Simulation summary

Compound & Symmetry & Method & Electron effective mass [m_e] \\
\hline
LiSbS2 & Pnma & HSE06+D3(BJ) & 0.37 \\